* aqueous cleavage of the Si-P bond of SiH2(OH)-PH2 (a cluster model of phosphorus-doped silicon) by HF with H3O⁺, 3 further explicit waters, etchant at 1 mol/L, its parts already together, associative path: PBE0-D3(BJ)/SMD//B3LYP-D4 (remark: this method missed its lab check) Gibbs energy of the fourth transition state relative to the separated reactants (Si-P breaks, Si-O breaks and H transfer, 25 °C) 6.6 kJ/mol, product-complex free energy at 25 °C, referenced to the free reactants -57.5 kJ mol⁻¹